We ran r²SCAN+rVV10 with HSE06 band edges on the Re(0001)/β-silicon nitride-structured Si3N4(0001) interface and found that its Schottky barrier to the conduction band is 3.94 eV.